ZnAgNaSiTe$_4$ (space group I$\bar{4}$) by LDA (remark: doubtful: the cell and its end members may not have kept one structure) => energy of mixing ΔE$_{mix}$ (reference states: Na$_2$ZnSiTe$_4$ and Ag$_2$ZnSiTe$_4$, both in space group I$\bar{4}$) 12.39 meV/atom